Computed values

## β-Si$_{3}$N$_{4}$(0001) functionalized with 6.0 NH$_{2}$ and 6.0 NH per square nanometer, reaction N-SiH(NMe2)2* + N → N-SiH(NMe2)(NMeCH2)* + NH (hydrogen abstraction by a radical; following N-H* + SiH(NMe2)3 → N-SiH(NMe2)2* + HNMe2; the grafted Si is bonded to one NH of the surface), 1.50 nm² supercell
HSE06-D3(BJ)//r2SCAN+rVV10 results
computed band gap of the thin slab before the reaction step (surface states included): 4.16 eV
highest occupied level of the slab relative to the vacuum level before the reaction: -5.01 eV
lowest unoccupied eigenvalue of the slab prior to the step (E$_{vac}$ = 0): -0.84 eV
computed thin-slab E$_{g}$ at the TS including surface states: 2.50 eV
computed band gap of the thin slab after the reaction step (surface states included, any gas-phase product removed): 2.71 eV
highest occupied orbital energy E$_{HOMO}$ of the reacted slab (vacuum level at zero, any gaseous product desorbed): -3.69 eV

## amorphous SiO$_{2}$ with a free OH density of 1.4 nm⁻², etch step (*O)3Si(OH) + HF(g) + H2O(g) → (*O)3SiF + H2O(g) + H2O(g) (HF replacing OH, with H2O as the proton's relay), at the silicon atom originally bound to oxygen at 1.62, 1.63, 1.65 and 1.66 Å, with the 1.62 Å bond being cleaved, 1.45 nm² slab model
HSE06-D3(BJ)//r2SCAN+rVV10 results
remark: one patch of a glass that a learned potential made; one site of one small amorphous model; the surface is metastable, as it has a lower form
computed initial thin-slab band gap including surface states: 6.90 eV
highest occupied level of the slab relative to the vacuum level before reaction: -8.95 eV
vacuum-referenced lowest unoccupied eigenvalue of the slab prior to the step: -2.05 eV
computed band gap E$_{g}$ of the thin slab after reaction (surface states included, any gas-phase product removed): 6.89 eV
highest occupied orbital energy ε$_{HOMO}$ of the slab relative to E$_{vac}$ (post-step, any volatile product removed): -8.99 eV
E$_{LUMO}$ − E$_{vac}$ of the slab (after the step, any gaseous product desorbed): -2.10 eV

## clean (0001) surface of AlN with aluminum adatoms in a 2×2 pattern, reaction B(C2H5)3(g) → B(C2H5)2* + C2H5* (dissociative adsorption; B(C2H5)2 goes to the Al adatom and C2H5 to the Al rest atom) at an adatom and the nearest rest atom (bare Al and bare Al), 1.00 nm² supercell
r2SCAN+rVV10 results
remark: its k-points omit Γ, so the gap may be too wide
computed band gap of the thin slab before the reaction step (surface states included): 1.51 eV
computed thin-slab E$_{g}$ at the TS including surface states: 1.52 eV
computed band gap of the thin slab with adsorbed products (surface states included): 1.26 eV

## Si0.5Ge0.5(100)-(2×1), with one H on each dimer atom, etch step Cl2(g) → Cl (on the site's neighbour Ge) + Cl (on the site's own Si), with the surface's Si-Ge parted (the first reaction of Cl2 near the Si-Si back bond of (*Ge)(*GeH)(*Si)SiH), at a site with one Si that starts bonded to H at 1.49, Si at 2.36, Ge at 2.40 and Ge at 2.45 Å, 1.22 nm² cell
HSE06-D3(BJ)//r2SCAN+rVV10 results
remark: its k-points omit Γ, so the gap may be too wide; one random arrangement of the alloy
computed initial thin-slab band gap including surface states: 2.07 eV
highest occupied level of the slab relative to the vacuum level before reaction: -5.26 eV
vacuum-referenced lowest unoccupied eigenvalue of the slab prior to the step: -3.19 eV
computed E$_{g}$ of the thin slab at the TS, surface states included: 1.30 eV
computed thin-slab band gap including surface states with the products adsorbed: 2.12 eV

## otherwise passivated Si(001)-(2×1):H surface, reaction SnH3* + H* → SnH2* + H2(g) (elimination from an adsorbed fragment; the group's H leaves with the other site's H) at the two atoms of one dimer (Si-SnH3 and Si-H), 2.36 nm² supercell
HSE06-D3(BJ)//r2SCAN+rVV10 results
remark: its k-points omit Γ, so the gap may be too wide; the path's product lies well above the lowest
computed band gap of the thin slab after the reaction step (surface states included, any gas-phase product removed): 1.57 eV
highest occupied orbital energy E$_{HOMO}$ of the reacted slab (vacuum level at zero, any gaseous product desorbed): -5.33 eV
E$_{LUMO}$ of the reacted slab vs. vacuum (any gas-phase product removed): -3.76 eV